DFT results

the reaction SiH3N(CH3)2* → N(CH3)2* + SiH3* on Mo(321) by RPBE//rev-vdW-DF2 (remark: it probably has a faster way to split) → activation barrier relative to the adsorbed reactant 0.18 eV, Ea,app (from the gas-phase reactant) -1.53 eV
the reaction CH3OH* → CH3O* + H* on Ru(0001) precovered with 1.3 (EtCp) per nm², 1.59 nm² cell by r²SCAN+rVV10//rev-vdW-DF2 (remark: the same calculation in rev-vdW-DF2 missed its lab check on clean surfaces' barriers) → activation barrier relative to the adsorbed reactant 0.57 eV, reverse barrier height, Eb,rev, from products at infinite separation on the surface 1.31 eV